First-principles data

When KBiHf2O6 (space group Amm2) (+1.5% biaxial strain in the (100) plane, other dimensions held) is calculated with DFT (PBEsol) (remark: doubtful), the energy relative to the unstrained cell is 5.835 meV/atom. We ran rigid-ion Morse (force field) on the strontium titanium tin oxide Sr<sub>2</sub>TiSnO<sub>6</sub> (space group Fm-3m) (under biaxial strain of -2% in the (001) plane) and found that its energy relative to the unstrained cell is 9.664 meV/atom and its mean in-plane stress, positive in tension is -6.319 GPa. We ran PET-OMAD-S (machine-learned potential) on the zirconium molybdenum carbide ZrMoC<sub>2</sub> (space group P4/mmm) (uniaxial strain ∥ [001]: +0.75%) and found that its energy relative to the unstrained cell is 1.096 meV/atom and its uniaxial stress, positive in tension is 3.949 GPa. We ran PET-OMAD-S (machine-learned potential) on CHfN<sub>4</sub>Zr<sub>4</sub> (space group R-3m) (uniaxial strain ∥ [0001]: +4.5%) and found that its energy relative to the unstrained cell is 20.30 meV/atom and its uniaxial stress, positive in tension is 12.03 GPa. We ran MACE-MPA-0 (machine-learned potential) on the lead mercury telluride Pb<sub>3</sub>Hg<sub>2</sub>Te<sub>5</sub> (space group C2/m) (under biaxial strain of +1.2% in the (100) plane) and found that its energy relative to the unstrained cell is 1.568 meV/atom and its mean in-plane stress, positive in tension is 0.622 GPa. We ran SevenNet-l3i5 (machine-learned potential) on TiTaCo6 (space group P4/mmm) (+2.4% uniaxial strain along [100]) and found that its energy relative to the unstrained cell is 2.363 meV/atom and its uniaxial stress, positive in tension is 2.760 GPa. We ran PET-OMat-S (machine-learned potential) on ordered W<sub>0.5</sub>Mo<sub>0.5</sub>N (space group Pmma) (under biaxial strain of -1.2% in the (010) plane) and found that its energy relative to the unstrained cell is 5.976 meV/atom and its mean in-plane stress, positive in tension is -7.999 GPa. We ran SevenNet-0 (machine-learned potential) on the indium gallium aluminum phosphide InGaAlP<sub>3</sub> (space group Cm) (uniaxial strain ∥ [010]: -3%) and found that its energy relative to the unstrained cell is 5.346 meV/atom and its uniaxial stress, positive in tension is -2.498 GPa. We ran PBEsol+D3(BJ)-ATM on zinc-blende AlSb (under biaxial strain of -0.8% in the (001) plane) and found that its energy relative to the unstrained cell is 0.947 meV/atom and its mean in-plane stress, positive in tension is -0.674 GPa. We ran CHGNet 0.3.0 (machine-learned potential) on Heusler Fe<sub>2</sub>SnTi (space group Fm-3m) (under biaxial strain of +1% in the (001) plane) and found that its energy relative to the unstrained cell is 0.590 meV/atom and its mean in-plane stress, positive in tension is 0.780 GPa. When the yttrium indium gallium oxide Y<sub>2</sub>InGaO<sub>6</sub> (space group P-6m2) (under biaxial strain of +1% in the (10-10) plane) is calculated with SevenNet-0 (machine-learned potential), the energy relative to the unstrained cell is 1.672 meV/atom and the mean in-plane stress, positive in tension is 1.942 GPa. When the lutetium gallium oxide LuGaO<sub>3</sub> (space group P3m1) (under biaxial strain of -1.2% in the (0001) plane) is calculated with RPBE+D3, the energy relative to the unstrained cell is 3.398 meV/atom and the mean in-plane stress, positive in tension is -3.507 GPa. When AsTe (space group Fm-3m) (under biaxial strain of -1% in the (111) plane) is calculated with DFT (PBEsol), the energy relative to the unstrained cell is 0.574 meV/atom and the mean in-plane stress, positive in tension is -0.521 GPa. We ran r2SCAN meta-GGA on ordered In<sub>2</sub>S<sub>2.5</sub>Se<sub>0.5</sub> (space group C2) (uniaxial strain ∥ [100]: +1%) and found that its energy relative to the unstrained cell is 0.540 meV/atom and its uniaxial stress, positive in tension is 0.747 GPa. When SnPtS4 (space group P-3m1) (+0.75% biaxial strain in the (0001) plane) is calculated with PET-OMAD-S+D3(BJ) (machine-learned potential) (remark: doubtful: it relaxed to a cell whose proportions differ from the given one's by over 8%), the energy relative to the unstrained cell is 1.009 meV/atom and the mean in-plane stress, positive in tension is 1.163 GPa. We ran EAM (force field) on hexagonal close-packed Al (under biaxial strain of -1% in the (0001) plane) and found that its energy relative to the unstrained cell is 1.602 meV/atom and its mean in-plane stress, positive in tension is -1.537 GPa.